Simulation summary

r2SCAN+rVV10 run on β-Si3N4(0001) with 6.0 OH and 6.0 NH per nm², etch step (*N)2(*NH)SiF + H2O(g) → (*N)(*NH)SiF(OH) + *NH (H2O breaking the Si-N back bond (to *N)), 1.50 nm² cell (remark: one edge is a state of the slab's back; the surface is metastable, as it has a lower form) finished: calculated E_gap (thin slab, incl. surface states, before reaction) = 4.62 eV, calculated HOMO–LUMO gap of the thin slab with the reaction products adsorbed, including surface states = 4.64 eV
r2SCAN+rVV10 run on low-cristobalite SiO₂(101) carrying 4.9 single silanol (≡Si–OH) sites per nm², etch step (*O)Si(CH3)3 + H2O(g) → *OH + Si(CH3)3(OH)(g) (H2O breaking the last Si-O back bond), 1.63 nm² cell finished: calculated E_gap (thin slab, incl. surface states, before reaction) = 5.93 eV, calculated band gap of the thin slab at the transition state, including surface states = 5.02 eV, calculated post-step slab gap (thin slab, incl. surface states, free of gaseous products) = 6.72 eV
HSE06-D3(BJ)//r2SCAN+rVV10 run on Si(100)-(2×1):H with one H per dimer atom, etch step (*Si)2(*SiH)SiH + H(g) → (*Si)(*SiH)SiH2 + *Si (H• breaking the Si-Si back bond; doped with As; As in place of a subsurface Si, two bonds from the site), 1.18 nm² cell (remark: for very heavy doping, and the dopant's effect is uncertain by about 0.1 eV; its k-points omit Γ, so the gap may be too wide) finished: calculated HOMO–LUMO gap of the thin slab with the reaction products adsorbed, including surface states = 1.40 eV